DFT results

Nb<sub>2</sub>PtS<sub>4</sub>Se<sub>2</sub> (space group C2/m)
functional: rev-vdW-DF2
density of states within about 0.2 eV of the Fermi energy: 0.187 states/eV per atom

HgCd4Se2Te3 (space group R3m), on the lattice of HgZn4Se2Te3
functional: SOGGA
remark: doubtful: the gap is so narrow that the bands may be crossed or inverted
calculated VBM–CBM gap: 0.10 eV

LaScSi (space group I4/mmm)
functional: BEEF-vdW
calculated VBM–CBM gap: 0.00 eV

Al<sub>2</sub>Ru<sub>5</sub>Ti<sub>3</sub> (space group P4/mmm)
functional: PBEsol
remark: doubtful
density of states within about 0.2 eV of the Fermi energy: 0.469 states/eV per atom